Computed values

compound & system & theory & remark & adatom adsorption energy vs. free atom, sign chosen so that positive means bound [eV] \\
\hline
a single Fe adatom on bare RuAl(110) & unreacted with the surface & RPBE & the same calculation in r2SCAN+rVV10 missed its lab check & 3.57 \\
Fe/wurtzite ZnO(10-10) (single adatom, bare surface) & not reacted with the substrate & HSE06+D3(BJ)//r2SCAN+rVV10 & the same calculation in r2SCAN+rVV10 missed its lab check & 2.25 \\
single Zn adatom on 1L-MoTe2 & not reacted with the substrate & rev-vdW-DF2 & the same calculation in r2SCAN+rVV10 missed its lab check & 0.15 \\
a single Sn adatom on Si(100)-(2×1), with one H on each dimer atom & unreacted with the surface & DFT-PBEsol & the same calculation in r2SCAN+rVV10 missed its lab check; the intact adatom is only metastable; the program warned about an electronic state & 1.61 \\
a single Mg adatom on bare β-Si3N4(0001) & unreacted with the surface & r2SCAN+rVV10 & this method missed its lab check; the intact adatom is only metastable; the surface is metastable, as it has a lower form & 3.62 \\
a single Nb adatom on hydroxylated monoclinic HfO2(-111), with 2.3 terminal OH and 2.3 bridging OH per nm² & unreacted with the surface & r2SCAN+rVV10 & this method missed its lab check & 2.79 \\